Simulation summary

non-crystalline HfO₂ with 6.7 surface OH groups per square nanometer, reaction O-H* + Hf(NMe2)4 → O-Hf(NMe2)3* + HNMe2 (Hf(NMe2)4 = tetrakis(dimethylamido)hafnium) at a full inhibitor layer of hexanethiol (bound by HexSH + OH* → C6H13S* + H2O; 4.2 per nm²), less one molecule per cell,, 1.19 nm² periodic slab model; r2SCAN+rVV10 (remark: an unconfirmed saddle; one patch of a glass that a learned potential made); r‡(H–N) for the reacting atoms 1.38 Å; r‡(Hf–O) for the reacting atoms 3.62 Å; r‡(O–H) for the reacting atoms 1.13 Å; r‡(Hf–N) for the reacting atoms 2.20 Å
non-crystalline Si₃N₄ with 4.3 surface NH₂ and 4.3 surface NH per square nanometer, reaction N-H* + Mo(NtBu)2(NMe2)2 → N-Mo(NtBu)2(NMe2)* + HNMe2 (Mo(NtBu)2(NMe2)2 = bis(tert-butylimido)bis(dimethylamido)molybdenum) at a full inhibitor layer of acetic acid (bound by AcOH + NH2* → C2H3O2* + NH3; 4.3 per nm²), 1.16 nm² periodic slab model; r2SCAN+rVV10 (remark: an unconfirmed saddle; one patch of a glass that a learned potential made; the slab has a lower form); TS H···N distance, shorter reacting contact 1.04 Å; longer of the two reacting H-N distances at the TS 1.86 Å; TS Mo···N distance, shorter reacting contact 2.24 Å; longer of the two reacting Mo-N distances at the TS 2.93 Å
non-crystalline SiO₂ with 4.1 surface OH groups per square nanometer, reaction O-H* + Hf(NMe2)4 → O-Hf(NMe2)3* + HNMe2 (Hf(NMe2)4 = tetrakis(dimethylamido)hafnium) at a full inhibitor layer of butylphosphonic acid (bound by BuPO3H2 + OH* → PC4H10O3* + H2O; 3.4 per nm²), less one molecule per cell,, 1.45 nm² periodic slab model; r2SCAN+rVV10 (remark: an unconfirmed saddle; one patch of a glass that a learned potential made; the slab has a lower form); r‡(H–N) for the reacting atoms 1.03 Å; r‡(Hf–O) for the reacting atoms 3.10 Å; r‡(O–H) for the reacting atoms 1.95 Å; r‡(Hf–N) for the reacting atoms 2.31 Å